Calculated properties

Q: What does SevenNet-l3i5 (machine-learned potential) give for Cu2Ga2SeSTe2 [C2]?
A: The formation enthalpy is -0.38 eV/atom.

Q: What does LDA give for tetragonal RhIn₂ [I4/mcm] (remark: doubtful: it includes the strain energy of another functional's geometry)?
A: The formation enthalpy is -0.35 eV/atom.

Task: estimate the GGA-PBEsol result for Cs6OPo2 [P-3m1].
Answer: formation enthalpy -1.00 eV/atom

Task: estimate the r²SCAN result for tetragonal Sc₂Zr₂Cd [I4/mmm].
Answer: formation enthalpy -0.14 eV/atom

Task: estimate the HSE result for tetragonal RhSn₂ [I4/mcm].
Answer: formation enthalpy -0.52 eV/atom

Task: estimate the HSE result for Sr2SiO4 [I4/mmm].
Answer: formation enthalpy -2.88 eV/atom
Experimentally, Sr2SiO4 (phase not stated) has a formation enthalpy of -2304.5 kJ/mol (298 K).

Task: estimate the GGA-PBEsol result for Ti5W [Cmmm].
Answer: formation enthalpy 0.03 eV/atom

Task: estimate the GGA-PBEsol result for orthorhombic Ta₃Ir₆Cu₂Au [Immm].
Answer: formation enthalpy -0.39 eV/atom

Task: estimate the HSE result for rhombohedral LaHfN₂ [R3̄m].
Answer: formation enthalpy -1.64 eV/atom

Task: estimate the PET-OMat-S (machine-learned potential) result for monoclinic CuHg₂GaTe₂S₂ [C2].
Answer: formation enthalpy -0.26 eV/atom

Task: estimate the HSE result for trigonal ordered Sn₀.₄₃₇₅Ge₀.₅₆₂₅ [P3m1].
Answer: formation enthalpy 0.08 eV/atom

Q: What does GGA-PBEsol give for tetragonal Ga₄NSbPAs [I4̄]?
A: The formation enthalpy is -0.19 eV/atom.

Task: estimate the HSE result for monoclinic MgCdHgSnO₄ [Cm] (remark: doubtful: it includes the strain energy of another functional's geometry).
Answer: formation enthalpy -1.22 eV/atom

Q: What does TPSS give for rhombohedral Au₂In₃Ag [R3m] (remark: doubtful: it includes the strain energy of another functional's geometry)?
A: The formation enthalpy is -0.11 eV/atom.

Q: What does optB88-vdW give for monoclinic Au₂Ag₈InSn [Cm]?
A: The formation enthalpy is -0.01 eV/atom.

Task: estimate the GGA-PBEsol result for tetragonal NbNiCu₂ [P4mm].
Answer: formation enthalpy -0.02 eV/atom

Q: What does r²SCAN give for orthorhombic Ag₂CdGeS₂Se₂ [Fmm2]?
A: The formation enthalpy is -0.41 eV/atom.

Q: What does vdW-DF-cx give for orthorhombic ordered Mg₀.₂₅Cd₀.₅Zn₀.₂₅Se [Pmm2]?
A: The formation enthalpy is -0.73 eV/atom.

Task: estimate the optB88-vdW result for ZrTaGa4Al6 [I-42m].
Answer: formation enthalpy -0.18 eV/atom

Task: estimate the r²SCAN result for orthorhombic Sr₂IrRhN₂ [Pmmm].
Answer: formation enthalpy -0.69 eV/atom

Task: estimate the HSE result for MgCdVO4 [Cm].
Answer: formation enthalpy -2.12 eV/atom

Q: What does PET-OMat-S (machine-learned potential) give for hexagonal YZrAl₆ [P6̄m2]?
A: The formation enthalpy is -0.41 eV/atom.

Q: What does SCAN give for tetragonal ZrAgAl₂ [P4/mmm]?
A: The formation enthalpy is -0.45 eV/atom.

Q: What does MS-B86bl give for tetragonal Sn₈PbSi [I4̄] (remark: doubtful: it includes the strain energy of another functional's geometry)?
A: The formation enthalpy is 0.08 eV/atom.

Task: estimate the PET-OMAD-S (machine-learned potential) result for 6H-zinc sulfide.
Answer: formation enthalpy -0.83 eV/atom
Measurements on ZnS (zinc blende, F-43m) find a formation enthalpy of -49.2 kcal/mol (298 K).

Task: estimate the GGA-PBEsol result for tetragonal Ca₄BiTeSBr [I4̄m2].
Answer: formation enthalpy -1.61 eV/atom

Task: estimate the GGA-PBEsol result for AlSiCN [P3m1].
Answer: formation enthalpy -0.84 eV/atom

Q: What does optB86b-vdW give for monoclinic ordered Sn₀.₅Ge₀.₅ [Cm]?
A: The formation enthalpy is 0.15 eV/atom.

Q: What does r²SCAN+SOC give for Ba2Rh2Al [R-3m]?
A: The formation enthalpy is -0.51 eV/atom.

Q: What does HSE give for hexagonal LaSiGe [P6/mmm] (remark: doubtful: it includes the strain energy of another functional's geometry)?
A: The formation enthalpy is -0.65 eV/atom.

Q: What does GGA-PBEsol give for trigonal LaGa₂Si₂ [P3̄m1]?
A: The formation enthalpy is -0.39 eV/atom.

Q: What does r²SCAN give for orthorhombic SrPbBrCl₃ [Pmm2]?
A: The formation enthalpy is -2.04 eV/atom.